* amorphous SiO2 surface model (OH coverage = 4.1 nm⁻²), band of the O-H stretch of hydrogen-bonded OH bonded to Si (the 3rd highest in wavenumber of 3 such; one mode per cell) at the reacting site after the step O-H* + SiMe3(NEt2) → O-SiMe2(NEt2)* + CH4, 1.5 nm² per periodic cell: r2SCAN+rVV10 (remark: not checked against measurements; one small patch, and a learned potential made the glass; the product may have lower forms) out-of-plane IR intensity per cell 220 km/mol